crystal	system	method	remark	result
gas-phase reaction MoO2(OH)2 → MoO2(OH) + OH	-	a collision-limit estimate on CCSD(T)//PBE0-D3(BJ)	not checked against measurements	maximum possible log10 k∞ at 200 °C, k∞ in s⁻¹ -30.4; maximum possible log10 k∞ at 300 °C, k∞ in s⁻¹ -21.9; maximum possible log10 k∞ at 400 °C, k∞ in s⁻¹ -15.9
gas-phase reaction WOCl4(NH2Me) → WOCl4 + MeNH2	-	a collision-limit estimate on ωB97M-V//PBE0-D3(BJ)	not checked against measurements	maximum possible log10 k∞ at 200 °C, k∞ in s⁻¹ 6.4; maximum possible log10 k∞ at 300 °C, k∞ in s⁻¹ 8.4; maximum possible log10 k∞ at 400 °C, k∞ in s⁻¹ 9.8
gas-phase reaction TaH4 → TaH3 + H	-	a collision-limit estimate on CCSD(T)//PBE0-D3(BJ)	not checked against measurements; spin-orbit coupling is treated only roughly; the program warned about an electronic state	maximum possible log10 k∞ at 200 °C, k∞ in s⁻¹ -16.8; maximum possible log10 k∞ at 300 °C, k∞ in s⁻¹ -11.0; maximum possible log10 k∞ at 400 °C, k∞ in s⁻¹ -6.9
gas-phase reaction InF3 → InF2 + F	-	a collision-limit estimate on ωB97M-V//PBE0-D3(BJ)	not checked against measurements	maximum possible log10 k∞ at 200 °C, k∞ in s⁻¹ -29.6; maximum possible log10 k∞ at 300 °C, k∞ in s⁻¹ -21.4; maximum possible log10 k∞ at 400 °C, k∞ in s⁻¹ -15.7
gas-phase reaction Ge(NH2)(NMe2)3 → Ge(NH2)(NMe2)2 + NMe2	-	a collision-limit estimate on PBE0-D3(BJ)	not checked against measurements	maximum possible log10 k∞ at 200 °C, k∞ in s⁻¹ -10.9; maximum possible log10 k∞ at 300 °C, k∞ in s⁻¹ -5.4; maximum possible log10 k∞ at 400 °C, k∞ in s⁻¹ -1.5
gas-phase reaction YCl2 → YCl + Cl	-	a collision-limit estimate on ωB97M-V//PBE0-D3(BJ)	not checked against measurements	maximum possible log10 k∞ at 200 °C, k∞ in s⁻¹ -37.2; maximum possible log10 k∞ at 300 °C, k∞ in s⁻¹ -28.0; maximum possible log10 k∞ at 400 °C, k∞ in s⁻¹ -21.6
gas-phase reaction AuMe(PEt3) → AuMe + PEt3	-	a collision-limit estimate on ωB97M(2)//PBE0-D3(BJ)	not checked against measurements	maximum possible log10 k∞ at 200 °C, k∞ in s⁻¹ -5.1; maximum possible log10 k∞ at 300 °C, k∞ in s⁻¹ -1.1; maximum possible log10 k∞ at 400 °C, k∞ in s⁻¹ 1.8
gas-phase reaction Ru(CO)4(SMe2) → Ru(CO)4 + Me2S	-	a collision-limit estimate on ωB97M(2)//PBE0-D3(BJ)	not checked against measurements	maximum possible log10 k∞ at 200 °C, k∞ in s⁻¹ 5.8; maximum possible log10 k∞ at 300 °C, k∞ in s⁻¹ 8.1; maximum possible log10 k∞ at 400 °C, k∞ in s⁻¹ 9.7
gas-phase reaction InH3(NHMe2) → InH3 + HNMe2	-	a collision-limit estimate on CCSD(T)//PBE0-D3(BJ)	not checked against measurements	maximum possible log10 k∞ at 200 °C, k∞ in s⁻¹ 6.9; maximum possible log10 k∞ at 300 °C, k∞ in s⁻¹ 8.6; maximum possible log10 k∞ at 400 °C, k∞ in s⁻¹ 9.8
the gas-phase reaction Ti(OMe)4(NHMe2) → Ti(OMe)4 + HNMe2	-	a collision-limit estimate on r2SCAN-D4//PBE0-D3(BJ)	not checked against measurements	maximum possible log10 k∞ at 200 °C, k∞ in s⁻¹ 12.5
gas-phase reaction SiBr2 → SiBr + Br	-	a collision-limit estimate on PBE0-D3(BJ)	not checked against measurements	maximum possible log10 k∞ at 200 °C, k∞ in s⁻¹ -23.7; maximum possible log10 k∞ at 300 °C, k∞ in s⁻¹ -16.8; maximum possible log10 k∞ at 400 °C, k∞ in s⁻¹ -11.9
the gas-phase reaction VCl3I → VCl3 + I	-	a collision-limit estimate on r2SCAN-D4//PBE0-D3(BJ)	not checked against measurements	maximum possible log10 k∞ at 200 °C, k∞ in s⁻¹ -5.3; maximum possible log10 k∞ at 300 °C, k∞ in s⁻¹ -1.5; maximum possible log10 k∞ at 400 °C, k∞ in s⁻¹ 1.2
the gas-phase reaction Ta(NtBu)(OH)3 → Ta(NtBu)(OH)2 + OH	-	a collision-limit estimate on CCSD(T)//PBE0-D3(BJ)	not checked against measurements	maximum possible log10 k∞ at 200 °C, k∞ in s⁻¹ -37.8; maximum possible log10 k∞ at 300 °C, k∞ in s⁻¹ -27.8; maximum possible log10 k∞ at 400 °C, k∞ in s⁻¹ -20.8
gas-phase reaction AlMe2(CH2SiMe3) → AlMe2 + CH2SiMe3	-	a collision-limit estimate on r2SCAN-D4//PBE0-D3(BJ)	not checked against measurements	maximum possible log10 k∞ at 200 °C, k∞ in s⁻¹ -16.4; maximum possible log10 k∞ at 300 °C, k∞ in s⁻¹ -10.1; maximum possible log10 k∞ at 400 °C, k∞ in s⁻¹ -5.6
the gas-phase reaction Ti(tBu)4 → Ti(tBu)3 + tBu	-	a collision-limit estimate on PBE0-D3(BJ)	not checked against measurements	maximum possible log10 k∞ at 200 °C, k∞ in s⁻¹ 1.7; maximum possible log10 k∞ at 300 °C, k∞ in s⁻¹ 5.1; maximum possible log10 k∞ at 400 °C, k∞ in s⁻¹ 7.5
gas-phase reaction TeMeI → TeMe + I	-	a collision-limit estimate on PBE0-D3(BJ)	not checked against measurements; spin-orbit coupling is treated only roughly	maximum possible log10 k∞ at 200 °C, k∞ in s⁻¹ -3.3; maximum possible log10 k∞ at 300 °C, k∞ in s⁻¹ 0.0; maximum possible log10 k∞ at 400 °C, k∞ in s⁻¹ 2.3
the gas-phase reaction HfCp2I2 → HfCp2I + I	-	a collision-limit estimate on CCSD(T)//PBE0-D3(BJ)	not checked against measurements	maximum possible log10 k∞ at 200 °C, k∞ in s⁻¹ -17.4; maximum possible log10 k∞ at 300 °C, k∞ in s⁻¹ -11.4; maximum possible log10 k∞ at 400 °C, k∞ in s⁻¹ -7.2
gas-phase reaction GeH3Me → GeH2Me + H	-	a collision-limit estimate on CCSD(T)//PBE0-D3(BJ)	not checked against measurements	maximum possible log10 k∞ at 200 °C, k∞ in s⁻¹ -22.2; maximum possible log10 k∞ at 300 °C, k∞ in s⁻¹ -15.3; maximum possible log10 k∞ at 400 °C, k∞ in s⁻¹ -10.5
the gas-phase reaction ZrF3(OH) → ZrF3 + OH	-	a collision-limit estimate on r2SCAN-D4//PBE0-D3(BJ)	not checked against measurements	maximum possible log10 k∞ at 200 °C, k∞ in s⁻¹ -40.7; maximum possible log10 k∞ at 300 °C, k∞ in s⁻¹ -30.7; maximum possible log10 k∞ at 400 °C, k∞ in s⁻¹ -23.6
the gas-phase reaction [Zr(SH)4]2 → 2 Zr(SH)4	-	a collision-limit estimate on ωB97M-V//PBE0-D3(BJ)	not checked against measurements	maximum possible log10 k∞ at 200 °C, k∞ in s⁻¹ 4.9; maximum possible log10 k∞ at 300 °C, k∞ in s⁻¹ 7.6; maximum possible log10 k∞ at 400 °C, k∞ in s⁻¹ 9.5
gas-phase reaction SiMe3(SiH3) → SiMe3 + SiH3	-	a collision-limit estimate on ωB97M-V//PBE0-D3(BJ)	not checked against measurements	maximum possible log10 k∞ at 200 °C, k∞ in s⁻¹ -18.3; maximum possible log10 k∞ at 300 °C, k∞ in s⁻¹ -11.9; maximum possible log10 k∞ at 400 °C, k∞ in s⁻¹ -7.5
gas-phase reaction PMe2(hmds) → PMe2 + hmds	hmds: bis(trimethylsilyl)amido	a collision-limit estimate on ωB97M(2)//PBE0-D3(BJ)	not checked against measurements	maximum possible log10 k∞ at 200 °C, k∞ in s⁻¹ -17.3; maximum possible log10 k∞ at 300 °C, k∞ in s⁻¹ -10.7; maximum possible log10 k∞ at 400 °C, k∞ in s⁻¹ -6.0
gas-phase reaction PtF6 → PtF5 + F	-	a collision-limit estimate on r2SCAN-D4//PBE0-D3(BJ)	not checked against measurements; the functionals disagree widely; spin-orbit coupling is treated only roughly	maximum possible log10 k∞ at 200 °C, k∞ in s⁻¹ -11.2; maximum possible log10 k∞ at 300 °C, k∞ in s⁻¹ -6.0; maximum possible log10 k∞ at 400 °C, k∞ in s⁻¹ -2.4
the gas-phase reaction Zr(NEtMe)(OMe)3 → Zr(OMe)3 + NEtMe	-	a collision-limit estimate on ωB97M-V//PBE0-D3(BJ)	not checked against measurements	maximum possible log10 k∞ at 200 °C, k∞ in s⁻¹ -18.5; maximum possible log10 k∞ at 300 °C, k∞ in s⁻¹ -11.7; maximum possible log10 k∞ at 400 °C, k∞ in s⁻¹ -6.9